Computed values

HSE06-D3(BJ) on r²SCAN+rVV10 geometries predicts that a bilayer of GaSe-type Ga2SSe (Se-Ga-Ga-S from the bottom) on SnS2 sliding from AbC AbbA to AbC BccB stacking (registry given bottom first, anions in caps, strained to a shared lattice constant a) (remark: not checked against measurements) has a change in the electrostatic potential step (top vacuum minus bottom vacuum) of 12.3 mV and a switchable 2D polarization (half the absolute change in out-of-plane dipole moment per unit area) of 0.054 pC/m.